r²SCAN gives H at an interstitial site in amorphous Ga-Zn oxide (Ga:Zn = 1:2 at. ratio) (charge +1, as a hydroxyl whose O is bonded to Ga at 1.88 Å, Zn at 1.98 Å, with the next O 1.5 Å from H) (remark: a learned potential made the glass; this method's wavenumbers just missed their lab check) a harmonic O-H stretching frequency of 2368 cm⁻¹, an oxygen–hydrogen bond length of 1.037 Å and a Bader charge on H of 0.63 e. ωB97X-D3(BJ) predicts that gaseous MoH2Cl2⁻ (quartet, anion of: dichlorodihydridomolybdenum) has a Hirshfeld atomic charge of Mo of 0.25 e, a Hirshfeld charge q(H) per atom of -0.18 e, a Hirshfeld charge q(Cl) per atom of -0.44 e, a Hirshfeld atomic spin population of molybdenum of 2.68, an integrated spin density on each H atom (Hirshfeld partitioning) of 0.03 and an integrated spin density on each Cl atom (Hirshfeld partitioning) of 0.14. PBEsol (partly with r2SCAN force constants) + T-matrix and Boltzmann transport gives Sc on Ga's site in ZnInGaO4 (R3m) (ordered model, neutral, 1e20 defects/cm³, 300 K, relaxation-time approximation) (remark: the same calculation in r2SCAN missed its lab check; the real, disordered material conducts heat much less well) a vibrational frequency below which modes carry 50% of the phonon heat flux of 1.7 THz and a phonon MFP Λ at κ_cum/κ_L = 50% of 170 nm. HSE06 on r2SCAN geometries gives an O atom (bonded to 3 In; 1.77 Å from the defect) at interstitial H (charge +1; as a hydroxyl; nearest metals Ga at 2.4 Å, In at 2.6 Å, In at 2.6 Å, In at 2.9 Å and In at 3.2 Å) in In-Ga-O in the amorphous phase (In:Ga at. ratio 1:1) (remark: such values missed their lab check; a learned potential made the glass) a ¹⁷O quadrupole coupling constant (C_Q) of 4.60 MHz. HSE06-D3(BJ)//r2SCAN+rVV10 gives the reaction N-H* + Ru(EtCp)(NC4H4) → N-Ru(NC4H4)* + EtCpH (Ru(EtCp)(NC4H4) = (ethylcyclopentadienyl)(pyrrolyl)ruthenium) on AlN(0001), with NH2 on three in four of the top Al atoms and NH3 on the rest (1.00 nm² cell) (remark: not checked against measurements; the polar slab has an unscreened field) a reaction energy from the separated reactants to the adsorbed products of -0.08 eV. rev-vdW-DF2 gives Sn in place of one Ir atom in the top plane of the stepped Ir(211) surface (remark: this method missed its lab check on pure metals) an E_f(Sn_Ir) with μ_Sn from solid α-Sn and μ_Ir from solid Ir of -2.38 eV and a ΔE_seg (this site minus the equivalent site at 4.6 Å depth) of -3.21 eV. transition-state theory on ωB97M-V//r2SCAN+rVV10 gives the reaction OH* + MeSO3H → O3SMe* + H2O (MeSO3H = methanesulfonic acid) on amorphous SiO₂ with 4.1×10¹⁴ OH/cm² (1.45 nm² cell, gas at 10 Pa) (remark: not checked against measurements; one patch of a glass that a learned potential made; the slab has a lower form) an E_a for desorption of the gaseous product (Arrhenius, 250 °C) of 0.31 eV and a log10 of the desorption rate constant of the gaseous product in s⁻¹ at 250 °C of 12.0. GGA-PBEsol gives site-exchange disorder in hexagonal NbSi₂ (P6₂22, No. 180) (long-range order parameter 0.50, where 1 is ordered and 0 random) (remark: the lattice partly rebuilt itself on relaxing; not fully relaxed) an RMS atomic displacement from lattice sites of 0.57 Å and a largest principal strain against the perfect crystal at equal volume (in any cell, uncertain by up to 2 points) of 2.9 %. RPBE//rev-vdW-DF2 predicts that adsorbed CHOH on Si-terminated NiSi₂(111) (remark: the same calculation in rev-vdW-DF2 missed its lab check) has an E_f [CH₄(g)/H₂O(g)/H₂(g) reference] of 2.52 eV. DFT-LDA gives Ti-substituted Pca2₁ ZrO₂, 6.25% of cation sites ((111) film at +1% biaxial strain, one quasi-random Zr30Ti2O64 cell, uniform polarization reversal with the polar and spacer layers swapping roles) (remark: the same calculation in r2SCAN+rVV10 missed its lab check; real films switch at far lower fields) an E_c (intrinsic, max. path slope, forward) of 9.3 MV/cm and an intrinsic coercive field from the maximum slope of the switching path, backward of 9.3 MV/cm. PBE0-D3(BJ)//ωB97X-D3(BJ) gives the gas-phase reaction e + Hf(GeH₃)Cl₃ → GeH₃⁺ + HfCl₃ + 2e (remark: not checked against measurements) a thermochemical threshold E_th(0 K) of 10.63 eV. rev-vdW-DF2//r2SCAN+rVV10 predicts that the reaction Zr* + 4 F* + 2 CH4(g) → Zr vacancy + ZrF2(CH3)2(g) + 2 HF(g) at a top Zr atom (originally bonded to 6 F) on ZrF₄ in the amorphous phase (1.39 nm² cell) (remark: r2SCAN+rVV10 missed its lab check on which materials etch; one site of one small amorphous model) has an overall reaction energy, normalised to the number of atoms removed of 7.16 eV. B3LYP-D4/C-PCM with no outer waters gives aqueous [Zn(C3H4N2)(OH)(H2O)3]⁺ (trigonal bipyramidal, singlet, ligand bound by 1 ring N, protonated at ring N; ligand, in any protonation state: pyrazole) a Zn–N_ring bond distance of 2.027 Å, a Zn–O(hydroxide) bond distance of 1.907 Å, a shortest Zn–O_w bond distance of 2.114 Å and a longest Zn–OH2 bond length of 2.292 Å. optB88-vdW//r2SCAN+rVV10 gives the reaction [C5HF6O2]* + HfCl4 → Cl* + [C5HF6O2]HfCl3* at a full inhibitor layer of hexafluoroacetylacetone (enol) (bound by Hhfac → C5HO2F6* + ½ H2; 2.7 per nm²) on Cu (111), bare (1.48 nm² cell) (remark: not checked against measurements; a product has no bond to the surface, and might desorb) a reaction energy from the separated reactants to the adsorbed products of -1.48 eV. r2SCAN ΔSCF on r2SCAN+rVV10 geometries gives a surface Si atom (bonded to 3 N, and to Cl of the adsorbate; 0.3 Å below the adsorbate-free surface's top heavy atom) beside intact adsorbed HCl on bare (0001)-oriented β-Si₃N₄ surface (coverage 0.67 per nm²) (remark: its lab check passed, but had no case like this; the surface is metastable, as it has a lower form; at best metastable, as a reacted form is lower) a binding energy E_b of the silicon 2p3/2 level with respect to the vacuum level of the surface without adsorbates (calibrated to one measured line) of 107.32 eV, a binding energy offset of the silicon 2p3/2 photoemission peak from the substrate's own peak of 0.51 eV, an initial-state contribution to the substrate-referenced silicon 2p3/2 binding-energy shift of 0.53 eV and a Si 2p3/2 final-state shift vs. the substrate line of -0.02 eV. RPBE on rescaled r2SCAN geometries predicts that O bound to the Nb vacancy in tetragonal NbAl₃ (I4/mmm, No. 139) (O next to 4 Al, including the vacancy's formation, O taken from O2 gas, removed Nb referred to the pure element) (remark: not checked against measurements) has a heat of solution without zero-point correction of -0.56 eV and an impurity solution energy after r2SCAN zero-point correction of -0.55 eV. r²SCAN gives Mg/Si co-substituted wurtzite AlN with cation-site fractions of 8.33% Mg and 8.33% Si ((0001) film at +2% biaxial strain, one quasi-random Al40Mg4Si4N48 cell) (remark: not checked against measurements) a longitudinal acoustic velocity along c (open circuit) of 10.46 km/s. r²SCAN predicts that ZnO (hexagonal, P63mc) with 6.25% Si occupancy on the Zn site (2.6×10²¹ cm⁻³) (periodic array of neutral dopants, at the undoped r2SCAN lattice, no spin-orbit coupling) (remark: the same calculation in HSE06 missed its lab check) has a calculated electron-induced band gap change in the pristine host (jellium model, equal carrier density) of -0.115 eV, an absorption-edge blueshift for the pristine host with as many added electrons and a uniform compensating background of 2.667 eV, a Drude effective mass of the pure host with as many conduction electrons on a homogeneous positive background of 0.705 mₑ and a Drude plasma frequency of the pristine host with the same electron concentration and a uniform compensating background of 3.22 eV. RPBE//rev-vdW-DF2 predicts that the reaction SiH3OC(CF3)(CHC(CF3)(O))* → SiH2OC(CF3)(CHC(CF3)(O))* + H* on Rh(211) (remark: not checked against measurements) has a reaction energy with each species adsorbed separately of -0.72 eV. r²SCAN gives a hydroxyl's H at interstitial H (charge -1; with two electrons trapped on metals) in In-Zn-O in the amorphous phase (In:Zn at. ratio 2:1) (remark: such values missed their lab check, which had only other elements; a learned potential made the glass; most sites may ionize in a larger cell; some sites aren't minima in HSE06; most sites include a lasting rearrangement of the glass; most sites are probably less stable than at charge +1) a mean abs(C_Q) for ²H over 8 sites of 0.243 MHz, an unsigned quadrupolar coupling C_Q of the ²H nucleus, lowest value among 8 sites of 0.196 MHz, a largest absolute ²H quadrupole coupling constant C_Q among 8 sites of 0.292 MHz and a 1σ dispersion in the magnitude of C_Q (e²qQ/h) for ²H over 8 sites of 0.031 MHz. LDA on r2SCAN+rVV10 geometries predicts that an isolated slab with 4 metal-atom layers built from bulk P21/c HfO₂ in the (001) orientation (with 2 × (O replaced by 2 F) on each face per 26 Å² cell) (remark: not checked against measurements) has a surface energy per unit area (mean of both faces, relative to the crystal and free HF and H2O at 0 K) of -1.0 J m⁻², an E − E_ref (ref.: bulk monoclinic P21/c with isolated HF and H₂O at 0 K) of -417.7 meV per cation, a total-energy change per oxygen atom of the bare film replaced by 2 F, with uptake of HF and release of H₂O (exothermic if negative) of -2.452 eV and an absolute vacuum-level difference between the two surfaces of 0.00 eV. r2SCAN+rVV10 gives Pca2₁ Hf₀.₅Zr₀.₅O₂ with 6.25% Y on cation sites and 3.12% F on anion sites (stress-free, one quasi-random Hf15Zr15Y2O62F2 cell, uniform polarization reversal through the tetragonal structure) (remark: not checked against measurements) a ΔE_sw (switching barrier) of 60.8 meV per formula unit, a reaction energy of polarization switching, E_final − E_initial, without dopant rearrangement of 12.6 meV per formula unit and a half the switched polarization along c of 50.1 μC cm⁻². r2SCAN+rVV10 gives the band of the torsion of OH2 bonded to Ga (mixed with the bend of OH bonded to Ga; the highest in wavenumber of 3 such; one mode per cell) on (0001) surface of GaN with three quarters of the outermost gallium atoms bonded to OH and the remainder to H₂O (1.0 nm² cell) (remark: the slab has an unscreened polarization field) a wave number (harmonic) of 838 cm⁻¹ and a harmonic band position after H → D exchange of 620 cm⁻¹. BEEF-vdW on rev-vdW-DF2 geometries predicts that an ordered monolayer of the phosphonic acid C11H25O3P (R-PO(OH)2 → RPO3H* + H*, R = undecyl, H* on a surface anion) on clean anatase TiO₂(101) surface (5.17 molecules per nm², 2 per cell) (remark: not checked against measurements; protons moved, so the layer isn't quite the equation's product) has an energy change per molecule on reaction of the gas with the uncoated surface (negative if energy is released) of -1.93 eV.